Computed values

## third transition state in the aqueous cleavage of the Si-Sb bond of SiH2(OH)-SbH2 (a cluster model of antimony-doped silicon) by HF2⁻, 3 further explicit waters, etchant at 1 mol/L, associative path; at this point: H transfer
ωB97M-V/SMD//B3LYP-D4 results
charge of the central Si in Knizia's intrinsic atomic orbital scheme: 1.44 e
intrinsic atomic orbital (IAO) charge of the departing antimony: -0.24 e

## amorphous SiO2 film surface with an areal OH density of 4.1/nm², reaction O-H* + Ru(tmm)(CO)3 → O-Ru(CO)3(tmm·H)* (Ru(tmm)(CO)3 = tricarbonyl(trimethylenemethane)ruthenium) at a full inhibitor layer of benzotriazole (bound by benzotriazole + OH* → C6H4N3* + H2O; 2.1 per nm²), less one molecule per cell,, simulation cell cross-section 1.45 nm²
ωB97M-V//r²SCAN+rVV10 results
remark: not checked against measurements; one patch of a glass that a learned potential made; the reference layer relaxed to a lower form; the slab has a lower form
reaction energy with the products still adsorbed, referenced to the separated reactants: -0.92 eV

## W-substituted In2O3 (Ia-3, 6.25% of the In sublattice, dopant concentration 1.9×10²¹ cm⁻³), ordered neutral dopants, site CN = 6 (O neighbors), undoped-host lattice (r2SCAN), site sym. 2, w/o SOC
HSE06 on r²SCAN geometries results
remark: not checked against measurements; another form is close in energy, and other methods may prefer it
mean energy of the second-lowest majority-spin W d level in the conduction band (above the valence band edge): 5.38 eV
bottom of the second-lowest majority-spin W d level in the conduction band (above the valence band edge): 5.36 eV
top of the second-lowest majority-spin W d level in the conduction band (above the valence band edge): 5.40 eV
filling of the second-lowest majority-spin W d level in the conduction band: 0.0 %
share on W of the second-lowest majority-spin W d level in the conduction band: 66 %

## NiAl in Pm-3m, freestanding 1.82 nm (110) film, slab of 9 atomic layers, ordered O adlayer (8.6 atoms/nm²) on the top surface, 300 K, transport along [1-10]
RPBE on rescaled r²SCAN geometries results
remark: not checked against measurements
ballistic conductance per unit width: 13.6 G₀/nm
G_ballistic/A: 0.569 ×10¹⁵ S/m²
area-normalized ballistic conductance relative to bulk: 0.571
conductivity relative to bulk at the same constant relaxation time: 0.399
ballistic conductance normalised by that of the bare film for the same transport direction: 0.638

## gaseous HfCl2(OPh), name: dichloro(phenoxo)hafnium
ωB97M-V//ωB97X-D3(BJ) results
remark: not checked against measurements
electron affinity E(optimized neutral) − E(optimized anion): 1.20 eV

## (0001)-oriented wurtzite ZnO with a hydroxyl-terminated surface carrying 5.6 bridged OH groups/nm², full inhibitor layer of aniline (bound by aniline + OH* → C6H6N* + H2O), grafting density 4.9 molecules/nm², 1.44 nm² simulation cell
optB88-vdW//r²SCAN+rVV10 results
remark: r2SCAN+rVV10 missed its lab check on layers' densities and losses; the full layer is unfavourable at 200 °C and 100 Pa
mean ΔE_rxn per molecule: -0.03 eV
ΔE_rxn for re-adsorbing the most weakly bound molecule: 0.36 eV

## rock-salt MgO supercell with 1 of its 16 Mg atoms replaced by Ba, stress-free, space group Im-3m, pseudocubic axes a ≤ b ≤ c
r²SCAN+rVV10 results
remark: this method missed its lab check
polar soft-mode frequency ωSM along a: 96 cm⁻¹
soft-mode frequency along the b axis: 96 cm⁻¹
soft phonon frequency for polarization along c: 96 cm⁻¹
ratio of the soft-mode dielectric strength to the ionic permittivity along a: 0.45
relative contribution of the soft mode to the lattice dielectric constant along b: 0.45
c-axis soft-mode contribution normalized to the c-axis ionic dielectric constant: 0.45

## Si0.5Ge0.5(100)-(2×1), one H per dimer atom, with 2.4 HCl nm⁻² adsorbed, removal of one surface atom as GeH2(g), 1.23 nm^2 surface supercell
rev-vdW-DF2//r²SCAN+rVV10 results
remark: not checked against measurements; a rebuilt layer, which a real surface needn't reach; an upper bound; one random arrangement of the alloy
lowest-energy removal cost among the sites examined, any ligands taken off the surface: 2.56 eV